| compound | symmetry | theory | g(EF) [per eV per atom] |
|---|---|---|---|
| quadruple perovskite LaMn₇O₁₂ | C2/m | r²SCAN+U | 0.14 |
| trigonal Y₂AgGa₃ | P3m1 | DFT (r2SCAN) | 0.21 |
| tetragonal Ba₃Ge₂Te₆ | I4/mmm | r²SCAN+rVV10 | 0.22 |
| tetragonal LaPdCuSb₂ | P4/nmm | DFT (r2SCAN) | 0.48 |